Simulation summary

Experimentally, Ga2Te3 (zinc blende, F-43m) has a density of 5.57 g/cm³. We ran DFT-r2SCAN on Ga2Te3 (P21/m) and found that its density is 5.434 g/cm³, its mean distance to the nearest neighbour is 2.622 Å, its lattice constant a is 7.693 Å, its lattice constant b is 4.033 Å, its lattice constant c is 10.35 Å and its β of the conventional cell is 96.32 °.
We ran r²SCAN+D3(BJ) on monoclinic Ga$_2$TeS$_4$ (C2/m) and found that its density is 3.994 g/cm³, its mean distance to the nearest neighbour is 2.317 Å, its lattice constant a is 11.88 Å, its lattice constant b is 3.725 Å, its lattice constant c is 9.113 Å and its β of the conventional cell is 125.4 °.
We ran DFT-r2SCAN on tetragonal AgLi$_2$PS$_4$ (I$\bar{4}$2m) and found that its density is 2.932 g/cm³, its mean distance to the nearest neighbour is 2.210 Å, its lattice constant a is 5.592 Å, its lattice constant c is 10.18 Å and its mean distance from the Li site to its 4 nearest neighbours is 2.404 Å.
We ran DFT-r2SCAN on hexagonal La$_3$Rh$_2$In$_3$ (P$\bar{6}$2m) and found that its density is 7.817 g/cm³, its mean distance to the nearest neighbour is 3.034 Å, its lattice constant a is 7.711 Å, its lattice constant c is 3.989 Å and its mean distance from the La site to its 12 nearest neighbours is 3.385 Å.
When rhombohedral Li$_2$CuRh$_3$S$_6$ (R$\bar{3}$) is calculated with DFT-HSE06, the density is 5.202 g/cm³, the mean distance to the nearest neighbour is 2.435 Å, the lattice constant a is 6.129 Å, the lattice constant c is 17.03 Å, the mean distance from Li to its 8 nearest neighbours is 2.664 Å and the mean distance from Cu to its 8 nearest neighbours is 2.658 Å.
When ZrNbC (R3m) is calculated with DFT-PBEsol, the density is 7.150 g/cm³, the mean distance to the nearest neighbour is 2.204 Å, the lattice constant a is 3.211 Å, the lattice constant c is 15.30 Å and the mean distance from the Zr site to its 3 nearest neighbours is 2.279 Å.
We ran DFT-r2SCAN on cubic InAl$_3$P$_4$ (P$\bar{4}$3m) and found that its density is 3.064 g/cm³, its mean distance to the nearest neighbour is 2.398 Å, its lattice constant a is 5.574 Å and its mean distance from the P site to its 4 nearest neighbours is 2.415 Å.
We ran DFT-r2SCAN on Sc4NS3 (Cmmm) and found that its density is 3.734 g/cm³, its mean distance to the nearest neighbour is 2.409 Å, its lattice constant a is 7.238 Å, its lattice constant b is 10.12 Å, its lattice constant c is 3.521 Å and its mean distance from the N site to its 6 nearest neighbours is 2.312 Å.